SiOCH model surface of methylated a-SiO$_{2}$ (2.8 Si-CH$_{3}$/nm², 1.4 OH/nm²), reaction O-[C5H10F3Si]* + Ru(EtCp)2 → O-Ru(EtCp)* + [C5H10F3Si]EtCp (Ru(EtCp)2 = bis(ethylcyclopentadienyl)ruthenium) at a full inhibitor layer of (dimethylamino)dimethyl(3,3,3-trifluoropropyl)silane (bound by SiMe2(C2H4CF3)(NMe2) + H* → SiC5H10F3* + C2H7N; 0.7 per nm²), 1.45 nm² cell by rev-vdW-DF2//r2SCAN+rVV10 (remark: not checked against measurements; a higher saddle may lie on the way; from a constrained structure, not a true saddle; one patch of a glass that a learned potential made; the slab may have a lower form) -> energy of the transition state with respect to the separated reactants 2.72 eV, reaction barrier from the adsorbed state 3.39 eV
bare amorphous InGaZnO4, O atom (bonded to H and C, and to Zn of the surface; donating an H bond to O) of intact adsorbed MeOH, coverage 0.86 per nm² by HSE06 ΔSCF on r2SCAN+rVV10 geometries (remark: not checked against measurements; one small patch, and a learned potential made the glass) -> O 1s core-level shift (CLS) with respect to O bonded to H and C in gas-phase MeOH 0.04 eV